DFT (PBEsol) run on AlN5Sc2Y2 [R3m, rhombohedral], -2% [1-100] uniaxial strain finished: mean atomic volume = 12 Å³/atom
DFT (PBEsol) run on BiIn2Ni2Sb [P-4m2, tetragonal] finished: mean atomic volume = 21 Å³/atom
DFT (PBEsol) run on Pd3Si8Ti [Pm-3m, cubic] finished: mean atomic volume = 16 Å³/atom
HSE06 hybrid DFT run on AlMnV [I4mm, tetragonal] finished: mean atomic volume = 12 Å³/atom